Computed values

Compound; Symmetry; Case; Theory; Remark; Result
ruthenium bismuth oxide RuBiO4; P2_1/c; (001)-oriented surface, film thickness 3.7 Å; PBEsol+DMFT; -; "largest lasting magnetic moment of any d shell in the paramagnetic regime 0.366 μ_B; maximum instantaneous local moment of a d shell 1.736 μ_B; quasiparticle mass renormalisation 1.322"
intermetallic ScNbCo4; F-43m; -; PBEsol+DMFT; -; "largest lasting magnetic moment of any d shell in the paramagnetic regime 0.230 μ_B; maximum instantaneous local moment of a d shell 1.774 μ_B"
iridium cobalt germanide IrCoGe2; Fm-3m; (110)-oriented surface, film thickness 6.3 Å; PBEsol+DMFT; -; "largest lasting magnetic moment of any d shell in the paramagnetic regime 0.589 μ_B; maximum instantaneous local moment of a d shell 1.517 μ_B; quasiparticle mass renormalisation 1.616"
TiFePt14; P4/mmm; neutral Pt vacancy (site 4 of 5), 32-atom cell; PBEsol+DMFT; doubtful: differences from other cells or methods may come from unequal k-meshes, smearings or other settings; "largest lasting magnetic moment of any d shell in the paramagnetic regime 2.853 μ_B; maximum instantaneous local moment of a d shell 2.999 μ_B"
cobalt molybdenum silicide Co5MoSi4; P4/mmm; -; PBEsol+DMFT; -; "largest lasting magnetic moment of any d shell in the paramagnetic regime 0.254 μ_B; maximum instantaneous local moment of a d shell 1.762 μ_B; quasiparticle mass renormalisation 1.448"
intermetallic CoPt2; I4_1/amd; -; PBEsol+DMFT; -; "largest lasting magnetic moment of any d shell in the paramagnetic regime 1.638 μ_B; maximum instantaneous local moment of a d shell 1.941 μ_B; quasiparticle mass renormalisation 3.489"
CoLaGeN; P4/nmm; -; PBEsol+DMFT; -; "largest lasting magnetic moment of any d shell in the paramagnetic regime 0.159 μ_B; maximum instantaneous local moment of a d shell 1.400 μ_B"
niobium manganese silicide Nb3Mn8Si; P3m1; neutral Nb vacancy (V_Nb) (next to 12 Mn and 4 Nb), 36 atoms/cell; PBEsol+DMFT; -; "largest lasting magnetic moment of any d shell in the paramagnetic regime 1.134 μ_B; maximum instantaneous local moment of a d shell 2.378 μ_B"
Cr2LaGe2C; P4/mmm; -; PBEsol+DMFT; -; "largest lasting magnetic moment of any d shell in the paramagnetic regime 0.712 μ_B; maximum instantaneous local moment of a d shell 2.036 μ_B; quasiparticle mass renormalisation 1.738"
intermetallic MnCo3Ga2; P-3m1; neutral Co vacancy (V_Co) (next to 4 Ga and 4 Mn), 36 atoms/cell; PBEsol+DMFT; -; "largest lasting magnetic moment of any d shell in the paramagnetic regime 3.460 μ_B; maximum instantaneous local moment of a d shell 3.636 μ_B"
intermetallic CoAu2In2; P3m1; Ga atom occupying an Au lattice site (Ga_Au) (11-fold site), 1 out of 12; PBEsol+DMFT; -; "largest lasting magnetic moment of any d shell in the paramagnetic regime 1.006 μ_B; maximum instantaneous local moment of a d shell 1.624 μ_B"
(10-10) NiAs-type CoS surface; P6_3/mmc; film thickness 5.7 Å; PBEsol+DMFT; -; "largest lasting magnetic moment of any d shell in the paramagnetic regime 0.337 μ_B; maximum instantaneous local moment of a d shell 1.482 μ_B; quasiparticle mass renormalisation 1.576"
Sc2MnRh3; Cmmm; -; PBEsol+DMFT; -; "largest lasting magnetic moment of any d shell in the paramagnetic regime 3.940 μ_B; maximum instantaneous local moment of a d shell 4.043 μ_B"
(110) ordered Zr0.5Ti0.5Fe surface; P4/mmm; film thickness 4.3 Å; PBEsol+DMFT; -; "largest lasting magnetic moment of any d shell in the paramagnetic regime 0.752 μ_B; maximum instantaneous local moment of a d shell 1.923 μ_B; quasiparticle mass renormalisation 1.732"
tantalum niobium vanadium nitride Ta2NbVN4; Pmm2; -; PBEsol+DMFT; -; "largest lasting magnetic moment of any d shell in the paramagnetic regime 0.042 μ_B; maximum instantaneous local moment of a d shell 1.679 μ_B"
Sc3PdGa2; P4/mmm; (101) surface, 9.4 Å film; PBEsol+DMFT; -; "largest lasting magnetic moment of any d shell in the paramagnetic regime 0.007 μ_B; maximum instantaneous local moment of a d shell 0.748 μ_B; quasiparticle mass renormalisation 1.000"